the Boltzmann equation for a metal (on r2SCAN's electron-phonon coupling, with PBEsol's spin-orbit correction) run on rhombohedral Ta8Ir in No. 148, spin-orbit: if heavy finished: phonon contribution to the electrical resistivity at 300 K at the r2SCAN level, with any spin-orbit coupling (SOC) correction included = 23.72 μΩ cm, phonon-limited resistivity along the most conductive direction at 300 K = 22.25 μΩ cm, resistivity anisotropy ρ_max/ρ_min = 1.23, electronic mean free path ℓ at T = 300 K from r²SCAN, with any spin–orbit coupling correction included = 4.9 nm, electron transport relaxation time τ_tr at 300 K (Drude model, r2SCAN, incl. any SOC correction) = 8.7 fs, line resistivity at 8 nm linewidth and 300 K (square cross-section, r2SCAN with any spin-orbit coupling correction) = 33.1 μΩ cm
r²SCAN run on rhombohedral Sc3Se4 in No. 166 finished: magnetic moment per atom = 0.00 μ_B/atom
Boltzmann equation in r2SCAN run on cubic ZnRh2O4 (zinc rhodium oxide) in No. 227 finished: off-diagonal fraction κ_OD/κ_L at 300 K (BTE, r2SCAN) = 0.79 %, ratio of largest to smallest principal lattice thermal conductivity at 300 K from the phonon Boltzmann equation at the r²SCAN level = 1.00, r2SCAN BTE phonon thermal conductivity κ_ph in the direction of poorest heat conduction at 300 K = 52.40 W/mK, mean relative phonon linewidth at 300 K (BTE, r2SCAN) = 0.34 %, orientationally averaged κ_lat at 300 K from r2SCAN = 52.4 W/mK
r2SCAN+rVV10 run on hexagonal Ba2Cu6P3 in No. 189 finished: G-modulus = 22 GPa, elastic modulus (E) = 57 GPa
r²SCAN run on A15 Mo3Ir (110) surface finished: surface formation energy = 3.05 J/m2
r2SCAN+rVV10, harmonic run on orthorhombic LaRhS3 in No. 62, element: Rh finished: lowest Γ-point optical phonon frequency (r2SCAN, negative if imaginary) = 58 cm⁻¹, highest zone-centre mode frequency from r²SCAN, neglecting LO–TO splitting = 346 cm⁻¹, minimum r2SCAN phonon frequency at cell-doubling zone-boundary points (negative if imaginary) = 35 cm⁻¹, r2SCAN most negative phonon frequency (0 if no imaginary modes) = 0 cm⁻¹, phonon cutoff frequency from r2SCAN = 350 cm⁻¹, centre of gravity of the r²SCAN vibrational density of states = 217 cm⁻¹
r²SCAN run on tetragonal YMg12 in No. 139 finished: mass density = 2.06 g/cm3, E_hull (compound itself excluded from the hull) = 7 meV atom⁻¹, cohesive energy (E_coh) = 1.92 eV/atom, electronic DOS g(E_F) = 0.38 per eV per atom
r2SCAN, from the optical spectrum run on monoclinic Pd13Ge2 in No. 12 finished: conduction-electron plasma energy = 3.65 eV
r²SCAN run on rhombohedral InSiTe3 in No. 148 finished: r2SCAN high-frequency relative permittivity = 10.85
r²SCAN run on tetragonal La3Ni2B2N3 in No. 139 finished: magnetic moment per atom = 0.00 μ_B/atom
Boltzmann equation in r2SCAN run on Zn2HfO4 in C2/m finished: off-diagonal fraction κ_OD/κ_L at 300 K (BTE, r2SCAN) = 2.02 %, ratio of largest to smallest principal lattice thermal conductivity at 300 K from the phonon Boltzmann equation at the r²SCAN level = 2.08, lowest directional κ_L at 300 K (r2SCAN) = 8.00 W/mK, mean relative phonon linewidth at 300 K (BTE, r2SCAN) = 2.21 %, BTE-calculated mean phonon thermal conductivity κ_ph at 300 K using the r²SCAN functional = 12.38 W/mK
r²SCAN run on tetragonal Pb2ZrTiO6 (PZT 50/50) in No. 99 finished: mass density = 7.82 g/cm3, E_hull (compound itself excluded from the hull) = 21 meV atom⁻¹, cohesive energy (E_coh) = 5.93 eV/atom
r²SCAN run on As6O6S2 in P-1 finished: calculated smallest direct gap = 2.37 eV, calculated E_g^SOC = 2.24 eV
r²SCAN run on ZrRhCu in Pnma finished: r2SCAN logarithmically averaged phonon energy ħω_log = 11.9 meV, r2SCAN London penetration depth λ_L in the clean limit = 58 nm, coherence length ξ of the defect-free superconductor calculated with the r2SCAN functional = 911 nm, λ_ep⟨(ħω)²⟩ with the r²SCAN functional = 101 meV², depairing current density J_d of the defect-free crystal = 3.2 MA/cm²
r²SCAN run on BaCu2S2 in I41/amd, (101) surface finished: surface formation energy = 0.45 J/m2
r2SCAN+rVV10 run on cubic Cs3SbS3 (100) surface in No. 198 finished: surface formation energy = 0.25 J/m2